Simulation summary

Within rVV10, trigonal Sb4TeSe3Cl4 (space group P3m1, No. 156) (-2.4% biaxial strain in the (0001) plane, other dimensions held) is found to have a mean electron effective mass of 0.20 electron masses.
monoclinic C8H6O2 (space group P21/c, No. 14) was studied in rVV10 (remark: doubtful: two programs disagree under rVV10), where its mean electron effective mass equals 2.87 electron masses.
monoclinic SrTa2As2O11 (space group Cm, No. 8) (on the lattice of SrTa2V2O11) was studied in PBEsol, where its mean electron effective mass equals 0.60 electron masses.
C8H18N2O4 (space group C2/m) was studied in vdW-DF-C09, where its mean electron effective mass equals 2.50 electron masses.
monoclinic Cd5HgS5Se (space group Cm, No. 8) was studied in PBEsol, where its mean electron effective mass equals 0.08 electron masses.
Rb2NaLaF6 (space group I4/m) was studied in LDA, where its mean electron effective mass equals 0.51 electron masses.
NaInGa4Se8 (space group P-42m) was studied in PBEsol, where its mean electron effective mass equals 0.15 electron masses.
Within HSE06+D3, rhombohedral C4F6 (space group R-3m, No. 166) (at 4.5 GPa) (remark: doubtful) is found to have a mean electron effective mass of 3.50 electron masses.